Calculated properties

Lu4Te3S3O (C2) by r2SCAN => mean electron effective mass 0.25 m_e
ordered GaTe0.5Se0.5 (Pnma), two-dimensional (2D) nanosheet, N = 2 layers by r2SCAN+D3(BJ) (remark: doubtful: the result may have an error that comes from the set-up or the analysis) => mean electron effective mass 0.22 m_e
Sr2SbAsO6 (C2/m) by r2SCAN => mean electron effective mass 0.32 m_e
Bi2TeSe3Cl8 (P1) by vdW-DF-cx (remark: doubtful) => mean electron effective mass 3.78 m_e
Ba2SrIn2As2P2 (Cm) by PBEsol (remark: doubtful: the gap is so narrow that the bands may be inverted) => mean electron effective mass 0.28 m_e
ordered AgAl0.5Ga0.5S2 (I-4) by r2SCAN => mean electron effective mass 0.22 m_e
ordered MoSe0.5Te1.5 (Cm) by LDA => mean electron effective mass 0.58 m_e
ordered BeIn2Si0.5Ge0.5N4 (Amm2) by EV93 => mean electron effective mass 0.19 m_e
ordered Mg0.5Hg0.5S (Cm) by HISS => mean electron effective mass 0.20 m_e
Mg2ZnSn5O8 (Pmm2) by HSE06 => mean electron effective mass 0.55 m_e
rubidium silver bismuth chloride (I4/m) by PBEsol => mean electron effective mass 0.51 m_e
ordered Bi3O4I0.5Cl0.5 (I4/mmm) by mBJ => mean electron effective mass 0.35 m_e
SiC3N4 (Pm) by r2SCAN (remark: doubtful) => mean electron effective mass 0.72 m_e
SiBiTe3 (R-3) by rVV10 => mean electron effective mass 0.10 m_e
Mg2Ga2S2Se3 (P-3m1), two-dimensional (2D) nanosheet, N = 2 layers by HSE06+D3 => mean electron effective mass 0.15 m_e
ordered Mg0.25Zn0.75S0.5Se0.5 (Pmm2) by PBEsol => mean electron effective mass 0.15 m_e
ordered Cd0.75Zn0.25S0.75Te0.25 (Cm) by r2SCAN => mean electron effective mass 0.14 m_e
SrYCuS3 (P21/m) by HISS => mean electron effective mass 0.48 m_e
ordered InTe0.25Se0.375S0.375 (Cm), two-dimensional (2D) nanosheet, 1-layer by HSE06+D3(BJ) => mean electron effective mass 0.21 m_e
Pb3STeSe (C2/m) by r2SCAN (remark: doubtful) => mean electron effective mass 0.16 m_e
LiLuSeS (P1) by r2SCAN (remark: doubtful) => mean electron effective mass 0.43 m_e
Cu4SiGeS6 (P1) by PBEsol => mean electron effective mass 0.15 m_e
LiCuAl2Se4 (I-42m) by PBEsol+U => mean electron effective mass 0.18 m_e
ordered Sr1.5Ca2.5NiS6 (R32) by r2SCAN => mean electron effective mass 0.55 m_e
TlCdAsBr6 (P312) by r2SCAN => mean electron effective mass 1.28 m_e
Ba3Sc4O9 (R-3m) by r2SCAN => mean electron effective mass 1.80 m_e
ordered SrTe1.5Se1.5 (Cm) by PBEsol (remark: doubtful) => mean electron effective mass 0.26 m_e
Sn4PtS10 (C2/m), two-dimensional (2D) nanosheet, 1-layer by r2SCAN+D3(BJ) (remark: doubtful) => mean electron effective mass 0.50 m_e
CdGa2GeN4 (I-42m) by vdW-DF2 => mean electron effective mass 0.07 m_e
ordered Mg0.5Zn0.5Sn2O3 (Cm), two-dimensional (2D) nanosheet, 1-layer by r2SCAN+D3(BJ) => mean electron effective mass 0.89 m_e
HBiSe2O6 (Cc), sheet, 2 layers by rVV10 (remark: doubtful) => mean electron effective mass 2.08 m_e
cobalt(III) chloride (C2/m), two-dimensional (2D) nanosheet, N = 2 layers by r2SCAN+rVV10 (remark: doubtful) => mean electron effective mass 5.16 m_e